DFT results

* B diffusion in bulk bcc Mo: PBEsol (remark: the same calculation in r2SCAN missed its lab check) energy of the substitutional B above the most stable state of B there 0.19 eV, energy of the interstitial B above the most stable state of B there 0.00 eV
* B diffusion along the Σ5 (310)[001] symmetric tilt grain boundary in bcc W: r2SCAN (remark: this method missed its lab check) energy of the substitutional B above the most stable state of B there 2.81 eV, energy of the interstitial B above the most stable state of B there 0.00 eV
* boron volume diffusion in crystalline fcc rhodium: RPBE (remark: the same calculation in r2SCAN missed its lab check) energy of the substitutional B above the most stable state of B there 1.25 eV, energy of the interstitial B above the most stable state of B there 0.00 eV